Computed values

interstitial Y in amorphous ZrO<sub>2</sub>, E<sub>F</sub> = (E<sub>VBM</sub> + E<sub>CBM</sub>)/2
functional: PBEsol on r²SCAN geometries
remark: not checked against measurements; a learned potential made the glass
preferred charge state: 3 e

strontium interstitial in amorphous SiBCN with 8% hydrogen, E<sub>F</sub> = (E<sub>VBM</sub> + E<sub>CBM</sub>)/2
functional: HSE06 on r²SCAN geometries
remark: not checked against measurements; the glass is a bond-switching model; no lower charge was tried; the guest binds to a flaw of the glass in some cells
preferred charge state: 0.00 e

an extra Ag atom in amorphous sp²-bonded BN, Fermi level at mid-gap
functional: r²SCAN+rVV10 on r²SCAN geometries
remark: not checked against measurements; the glass is a bond-switching model; the cell was lower at charge 0, which isn't counted
preferred charge state: 1 e

ZnSe (zinc(II) selenide) (space group F-43m, cubic), Cu interstitial at the perfect screw dislocation, 1/2⟨110⟩ Burgers vector, ⟨110⟩ line direction, most stable core configuration found, defect spacing 16.0 Å along the line
functional: HSE06 on r²SCAN geometries
remark: not checked against measurements
stable q (core site, E<sub>F</sub> − E<sub>V</sub> = E<sub>g</sub>/2): 1 e
most stable charge state in the bulk with the Fermi level at mid-gap: 1 e
core-site defect level (+1/-1) above bulk E<sub>v</sub>: 2.07 eV